Simulation summary

Within r²SCAN + SOC, EuGe2-type CaSi2 (remark: The undoped crystal's own electrons and holes change the coefficient by 10 μV/K or more up to 10²¹ per cm³ at 300 K, up to 10²¹ at 600 K and up to 10²¹ at 900 K, and the second set's often at heavier doping and lower temperature too. Those values, of which some even have their sign reversed, hang on the overlap, and on giving electrons and holes the same relaxation time. r2SCAN can close a real gap) is found to have a number density of carriers of each sign without doping at 300 K of 1.2e+21 per cm³, a number density of carriers of each sign without doping at 600 K of 1.2e+21 per cm³ and a number density of carriers of each sign without doping at 900 K of 1.2e+21 per cm³. cubic Hg3BeTe4 [P-43m] was studied in r²SCAN + SOC (remark: The undoped crystal's own electrons and holes change the coefficient by 10 μV/K or more up to 10¹⁹ per cm³ at 600 K and up to 10¹⁹ at 900 K, and the second set's often at heavier doping and lower temperature too. Those values, of which some even have their sign reversed, hang on the gap, and on giving electrons and holes the same relaxation time. r2SCAN usually makes a gap too narrow. HSE06 gives these bands a gap of 0.63 eV), where its number density of carriers of each sign without doping at 300 K equals 8.7e+15 per cm³, its number density of carriers of each sign without doping at 600 K equals 4.3e+17 per cm³ and its number density of carriers of each sign without doping at 900 K equals 2.2e+18 per cm³. Within HSE06 + SOC, hexagonal KHgAs [P6_3/mmc] is found to have a number density of carriers of each sign without doping at 300 K of 4.6e+17 per cm³, a number density of carriers of each sign without doping at 600 K of 6.3e+18 per cm³ and a number density of carriers of each sign without doping at 900 K of 1.9e+19 per cm³. rhombohedral La6CrO12 [R-3] was studied in r²SCAN + SOC (remark: The undoped crystal's own electrons and holes change the coefficient by 10 μV/K or more up to 10¹⁹ per cm³ at 900 K, and the second set's often at heavier doping and lower temperature too. Those values hang on the gap, and on giving electrons and holes the same relaxation time. r2SCAN usually makes a gap too narrow. HSE06 gives these bands a gap of 2.03 eV; The holes are so heavy that they may hop rather than move in bands, which the calculation assumes), where its number density of carriers of each sign without doping at 600 K equals 5.9e+16 per cm³ and its number density of carriers of each sign without doping at 900 K equals 3.9e+18 per cm³. orthorhombic Sr2ZnSbP [Cmc2_1] was studied in r²SCAN + SOC (remark: The undoped crystal's own electrons and holes change the coefficient by 10 μV/K or more up to 10¹⁸ per cm³ at 600 K and up to 10¹⁹ at 900 K, and the second set's often at heavier doping and lower temperature too. Those values hang on the gap, and on giving electrons and holes the same relaxation time. r2SCAN usually makes a gap too narrow. HSE06 gives these bands a gap of 0.62 eV), where its number density of carriers of each sign without doping at 300 K equals 1.2e+16 per cm³, its number density of carriers of each sign without doping at 600 K equals 1.1e+18 per cm³ and its number density of carriers of each sign without doping at 900 K equals 6.1e+18 per cm³. Within HSE06 + SOC, PdGeS [Pca21] is found to have a number density of carriers of each sign without doping at 300 K of 1.6e+15 per cm³, a number density of carriers of each sign without doping at 600 K of 4.7e+17 per cm³ and a number density of carriers of each sign without doping at 900 K of 4.8e+18 per cm³. beta-LiAl [Fd-3m] was studied in r²SCAN + SOC (remark: The undoped crystal's own electrons and holes change the coefficient by 10 μV/K or more up to 10²⁰ per cm³ at 300 K, up to 10²¹ at 600 K and up to 10²¹ at 900 K, and the second set's often at heavier doping and lower temperature too. Those values, of which some even have their sign reversed, hang on the overlap, and on giving electrons and holes the same relaxation time. r2SCAN can close a real gap. HSE06 gives these bands no gap), where its number density of carriers of each sign without doping at 300 K equals 5.7e+20 per cm³, its number density of carriers of each sign without doping at 600 K equals 6.2e+20 per cm³ and its number density of carriers of each sign without doping at 900 K equals 7.1e+20 per cm³. α-FeP4 was studied in r²SCAN + SOC (remark: The undoped crystal's own electrons and holes change the coefficient by 10 μV/K or more up to 10¹⁸ per cm³ at 900 K, and the second set's often at heavier doping and lower temperature too. Those values hang on the gap, and on giving electrons and holes the same relaxation time. r2SCAN usually makes a gap too narrow), where its number density of carriers of each sign without doping at 600 K equals 2.1e+15 per cm³ and its number density of carriers of each sign without doping at 900 K equals 2.9e+17 per cm³. Within HSE06 + SOC, NbNiTe5 [Cmcm] is found to have a number density of carriers of each sign without doping at 300 K of 2.8e+21 per cm³, a number density of carriers of each sign without doping at 600 K of 2.9e+21 per cm³ and a number density of carriers of each sign without doping at 900 K of 2.9e+21 per cm³. tetragonal Cu4TiTe4 [I-42m] was studied in HSE06 + SOC, where its number density of carriers of each sign without doping at 900 K equals 2.9e+16 per cm³. Within HSE06 + SOC, BaGaGeH [P3m1] is found to have a number density of carriers of each sign without doping at 600 K of 6.8e+15 per cm³ and a number density of carriers of each sign without doping at 900 K of 2.7e+17 per cm³. Within HSE06 + SOC, CaIn2P2 [R-3m] is found to have a number density of carriers of each sign without doping at 600 K of 4.8e+14 per cm³ and a number density of carriers of each sign without doping at 900 K of 3.9e+16 per cm³.